Computed values

Task: estimate the HSE06-D3(BJ)//r²SCAN+rVV10 result for the reaction Al* + F* + Sn(acac)2(g) → Al(acac)* + SnF(acac)(g) at a top Al atom (originally bonded to 6 F) on 6-fold site of α-AlF3(01-12) (surface area of 1.92 nm² per cell) (remark: not checked against measurements).
Answer: reaction energy of the ligand's uptake -1.45 eV

Task: estimate the r²SCAN+rVV10 result for the reaction Zr(CH3COO)2* + F* + CH3COOH(g) → Zr(CH3COO)3* + HF(g) at a top Zr atom (originally bonded to 6 F; already out on the surface, 6.4 Å from its lattice site) on F-terminated m-ZrO2(-111) (18.0 F nm⁻²) (reconstructed surface, 1.33 nm² cell) (remark: not checked against measurements; includes a rearrangement of the surface; the surface has many rebuilt forms, and lower ones may exist; the surface is metastable, as it has a lower form).
Answer: reaction energy of the ligand's uptake -0.48 eV